Calculated properties

- Cd3ZnTe4 (space group P-43m, cubic): r2SCAN+rVV10 surface tellurium vacancy formation energy 1.60 eV
- Tb4Y6Te15 (space group C2/m), element: Te: r2SCAN+D4 surface tellurium vacancy formation energy 3.35 eV
- CaLa2Te4 (space group R-3m, rhombohedral), element: Te: r2SCAN+rVV10 surface tellurium vacancy formation energy 3.54 eV
- Al4SbSiTe3 (space group C2/m, monoclinic): r2SCAN+D4 surface tellurium vacancy formation energy 3.26 eV
- Sc2Te3 (space group R-3m, rhombohedral), element: Te: r2SCAN+D4 surface tellurium vacancy formation energy 3.33 eV
- SrEr2Te4 (space group R-3m, rhombohedral), element: Te: r2SCAN+rVV10 surface tellurium vacancy formation energy 3.92 eV